Calculated properties

Crystal  Symmetry  System  Theory  Remark  Result
(110) slab in vacuum with 10 cation layers cleaved from bulk rock-salt MgO (space group Fm-3m)  -  peroxo groups on both faces, from 2 extra O on each per 50 Å², 2×2 cell  r2SCAN+rVV10  not checked against measurements  d_1,2 (cation layers numbered from the surface, mean of both surfaces) 1.578 Å; d_2,3 (cation layers numbered from the surface, mean of both surfaces) 1.481 Å; d_3,4 (cation layers numbered from the surface, mean of both surfaces) 1.485 Å; d_4,5 (cation layers numbered from the surface, mean of both surfaces) 1.480 Å; d_5,6 (cation layers numbered from the surface, mean of both surfaces) 1.483 Å
gaseous Ir(MeCp)(CO)⁻  -  doublet, anion of: carbonyl(methylcyclopentadienyl)iridium  ωB97X-D3(BJ)  -  Hirshfeld atomic charge of Ir -0.15 e; Hirshfeld partial charge of the methylcyclopentadienyl (MeCp) ligand -0.46 e; Hirshfeld partial charge on the carbonyl (CO) ligand -0.39 e; unpaired spin population on iridium from Hirshfeld analysis 0.69; Hirshfeld spin population on the MeCp ligand 0.15; Hirshfeld ρ_s(CO ligand) 0.15
GaN  -  lithium dopant on a gallium site neighboring a nitrogen monovacancy (Li_Ga–V_N), net spin moment: 0 μB for charge +1, 1 μB for charge 0  DD-r2SCAN  one charge is never the lowest (negative U)  mass-weighted atomic displacement between the relaxed +1 and 0 charge states 4.02 amu^½ Å; maximum ionic displacement between the +1 and 0 charge states 0.27 Å
reaction 3 Mo(CO)6(g) + 2 Si2Cl6(g) → Mo3Si(s) + 3 SiCl4(g) + 18 CO(g)  -  -  rev-vdW-DF2  this method missed its lab check, putting depositions too far uphill  reaction energy (electronic) 13.82 eV; reaction free energy ΔG(T = 200 °C, p_i = 1 bar for each gas) 2.03 eV; reaction free energy ΔG(T = 300 °C, p_i = 1 bar for each gas) -0.20 eV; reaction free energy ΔG(T = 400 °C, p_i = 1 bar for each gas) -2.40 eV
a-In2O3  -  108 O atoms, quenched, defect-free, sample ID 3  r2SCAN meta-GGA  such values missed their lab check; a learned potential made the glass  site-averaged absolute value of C_Q for ¹⁷O (all O sites) 3.10 MHz; mean absolute value of C_Q (e²qQ/h) for ¹⁷O at the 40 sites bound to 3 metal centres 4.33 MHz; mean absolute value of C_Q (e²qQ/h) for ¹⁷O at the 67 sites bound to 4 metal centres 2.37 MHz
pristine Cu2O(111)  -  ordered monolayer of the amine C10H6F17N (R-NH2 → RNH2*, R = 1H,1H,2H,2H-perfluorodecyl), packing density 1.61 molecules/nm², 1 per supercell  rev-vdW-DF2  this kind of calculation missed its lab check; such tilts were far too large; a non-stoichiometric surface may be more stable; includes a rearrangement of the surface; the reference surface relaxed to a lower form  tail tilt angle θ from the surface normal 71 °
NH2/NH-terminated amorphous Si3N4 (4.3 NH2/nm², 4.3 NH/nm²)  -  reaction Mo(cht)(CO)3 → Mo(cht)(CO)2* + CO (Mo(cht)(CO)3 = tricarbonyl(cycloheptatriene)molybdenum) at a full inhibitor layer of acetylacetone (enol) (bound by Hacac + NH2* → C5H7O2* + NH3; 3.4 per nm²), less one molecule per cell,, 1.16 nm² slab cell, gas phase at 10 Pa  transition-state theory on HSE06-D3(BJ)//r2SCAN+rVV10  not checked against measurements; from a constrained structure, not a true saddle; its edge-sharing tetrahedra may be unusually reactive; one patch of a glass that a learned potential made; the slab has a lower form; with estimated vibrations  log10 of the rate constant from the adsorbed state in s⁻¹ at 250 °C -17.4
aqueous cleavage of the Si-O bond of Si(OH)-O at a corner of the prism Si6O9, on the edge between its two triangles, whose other corners bear H (a cluster model of SiO2) by F⁻  -  3 additional explicit H₂O, etchant at 1 mol L⁻¹, associative reaction path  ωB97M-V/C-PCM//B3LYP-D4  this method missed its lab check  effective activation Gibbs energy at 25 °C (maximum rise above the lowest preceding minimum, reactants included) 52.6 kJ/mol; lg(k/s⁻¹) per bond from Eyring theory at 25 °C and c(etchant) = 1 mol/L 3.6
fluorite CaF2  -  hafnium dopant on a calcium site (Hf_Ca)  r2SCAN with HSE06 band edges  spin-orbit coupling matters here, and is left out; less sure for a partly filled d or f shell; a charge may not be stable; the host's gap may be too narrow  (0/1+) charge transition level above the VBM 8.18 eV; (0/1+) charge transition level below the CBM 1.26 eV; (1-/0) charge transition level above the VBM 8.30 eV; (1-/0) charge transition level below the CBM 1.15 eV
gas-phase dipolar dissociation e⁻ + Rh(CO)(PH3) → Rh(CO)⁻ + PH3⁺ + e⁻  -  -  r2SCAN-D4//ωB97X-D3(BJ)  not checked against measurements  thermochemical threshold at 0 K 9.77 eV
P42/nmc-phase ZrO2 whose cation sites are 12.5% Y and whose O sites are 3.12% vacant, the vacancies compensating the dopant  -  in-plane lattice fixed to the polar phase's (111) plane at 0% biaxial strain, most stable orientation of this phase, one Zr28Y4O62 special quasirandom structure  DFT (PBEsol)  not checked against measurements; the tetragonal cell is distorted, and is tetragonal only on average  shortest pseudocubic lattice parameter 5.133 Å; intermediate-length cell edge in the pseudocubic setting 5.138 Å; longest pseudocubic lattice parameter 5.139 Å
zincblende Si0.5Ge0.5  F-43m, #216  interstitial boron atom (B_i), chemically ordered alloy, most stable configuration at every charge state  r2SCAN meta-GGA  not checked against measurements  lowest eigenvalue of the elastic dipole tensor in charge state -1, with the Fermi level at the VBM (positive for lattice expansion) -7.1 eV; second-largest principal value of the elastic dipole tensor P_ij at q = -1 with the Fermi level at the valence band edge (positive sign for expansion) -5.2 eV; P_1 in the -1 charge state for E_F = E_v (elastic dipole principal values ordered P_1 ≥ P_2 ≥ P_3, positive for dilatation of the crystal) 16.9 eV
gaseous TiCp(NH2)3  -  name: triamido(cyclopentadienyl)titanium  binary-encounter-Bethe (BEB) theory on Hartree-Fock orbitals with an ωB97M-V threshold  not checked against measurements; Hartree-Fock's electronic state may differ from DFT's  total electron-impact ionization cross section Q_ion(10 eV) 0.439 Å²; total electron-impact ionization cross section Q_ion(12 eV) 1.68 Å²; total electron-impact ionization cross section Q_ion(15 eV) 3.75 Å²; total electron-impact ionization cross section Q_ion(20 eV) 8.23 Å²; total electron-impact ionization cross section Q_ion(30 eV) 14.9 Å²; total electron-impact ionization cross section Q_ion(50 eV) 20.6 Å²
B3 AlP  -  germanium dopant on a phosphorus site (Ge_P), charge state -1  HSE06 (partly with r2SCAN force constants) + T-matrix  not checked against measurements; the defect's scattering is probably a little low; a weak resonance can come from the cell's size  frequency of resonant phonon scattering 3.0 THz
gas-phase dissociative ionization e⁻ + Si(nPr)Cl → SiCl⁺ + nPr + 2 e⁻  -  -  r2SCAN-D4//ωB97X-D3(BJ)  not checked against measurements  thermochemical threshold at 0 K 10.18 eV
aqueous [Pb(H2PO4)(H2O)4]⁺  -  roughly square pyramidal, singlet, ligand bound by 1 phosphoryl O, protonated at phosphoryl O ×2; ligand, in any protonation state: phosphate  B3LYP-D4/C-PCM with no outer waters  -  bond length from Pb to the ligand's phosphoryl O 2.394 Å; minimum Pb–O(H2O) bond distance 2.608 Å; length of the longest lead–water bond 2.636 Å